{"formula": "Y-Ni-Sn compound Y3Ni2Sn2", "sg": "Immm, No. 71", "xc": "r2SCAN", "Ni-site Vzz [×10²¹ V/m²]": 3.93, "ηQ(Ni)": 0.32, "magnitude of CQ(Ni) [MHz]": 15.4, "highest zero-field quadrupole resonance frequency of the Ni nuclei [MHz]": 7.82, "Sn-site Vzz [×10²¹ V/m²]": 4.96, "ηQ(Sn)": 0.12}
{"formula": "Pt3Zn10", "sg": "Cm", "xc": "r2SCAN", "product of resistivity and electron mean free path along the least favourable axis [×10⁻¹⁶ Ω m²]": 24.7}
{"formula": "dicobalt nitride (Co2N)", "sg": "Cmmm, No. 65", "xc": "r2SCAN", "total magnetic moment per atom [μ_B/atom]": 0.0}
{"formula": "La-Ni-Sn compound La3Ni8Sn", "sg": "R3m, No. 160", "xc": "r2SCAN", "minimum Ni–Ni interatomic distance [angstrom]": 2.49, "minimum Ni–Sn interatomic distance [angstrom]": 2.88, "minimum La–Ni interatomic distance [angstrom]": 2.93}
{"formula": "C28H46Li2N4", "sg": "P-1, No. 2", "xc": "r2SCAN+rVV10", "energy above the hull (EAH) [meV per atom]": 146, "atomisation energy per atom [eV atom⁻¹]": 4.42, "D_calc [g/cc]": 1.12}
{"formula": "uranium tungsten oxide UWO5", "sg": "P222_1, No. 17", "xc": "HSE06", "maximum absolute site-projected moment within U spheres [μB]": 0.89, "maximum absolute site-projected moment within W spheres [μB]": 0.29}
{"formula": "palladium silver antimonide Pd9AgSb2", "sg": "P4/mmm, No. 123", "xc": "r2SCAN", "reflectivity at 450 nm [%]": 62, "reflectivity at 550 nm [%]": 65, "reflectivity at 633 nm [%]": 65, "reflectivity at 650 nm [%]": 65}
{"formula": "TiGeVO6", "sg": "P42nm", "xc": "r2SCAN+U", "me* in the ab plane [m0]": 8.3}